the gas-phase dissociation SeMe(NiPr2) → Se(NiPr2) + CH3 / CCSD(T)//ωB97X-D3(BJ) (remark: not checked against measurements) / dissociation energy at 0 K: 2.13 eV
gas-phase dissociation CoCp(NMe3) → Co(NMe3) + Cp / r2SCAN-D4//ωB97X-D3(BJ) (remark: not checked against measurements) / dissociation energy at 0 K: 3.54 eV
gas-phase dissociation SnMe3(OMe) → SnMe3 + OCH3 / CCSD(T)//ωB97X-D3(BJ) (remark: not checked against measurements) / dissociation energy at 0 K: 3.63 eV
gas-phase dissociation Nb(SiMe3)Cl4 → NbCl4 + SiMe3 / PBE0-D3(BJ)//ωB97X-D3(BJ) (remark: not checked against measurements) / dissociation energy at 0 K: 1.57 eV